amorphous SiO$_{2}$ terminated by -OSi(CH₃)₃ at 2.1 nm⁻² and -OH at 2.1 nm⁻², etch step (*O)3Si(OH) + HF(g) + NH3(g) → (*O)2SiF(OH) + *OH + NH3(g) (HF breaking the Si-O back bond, with NH3 as the proton's relay), at the Si that starts bonded to O at 1.60, O at 1.61, O at 1.62 and O at 1.65 Å, whose 1.61 Å bond breaks, 1.45 nm² cell / HSE06-D3(BJ)//r2SCAN+rVV10 (remark: not checked against measurements; a proton is already shared or passed in the adsorbed state; one patch of a glass that a learned potential made; one site of one small amorphous model) / co-adsorption energy of both molecules before reaction (negative if bound) -1.40 eV